{"compound": "Sc₂Ta₂C₃(0001) slab", "space_group": "R-3m", "method": "RPBE", "adsorption energy of atomic hydrogen at the GGA-RPBE level [eV]": -1.03, "adsorption energy of atomic nitrogen at the GGA-RPBE level [eV]": -1.61, "RPBE adsorption energy of H relative to that of N [eV]": 0.58}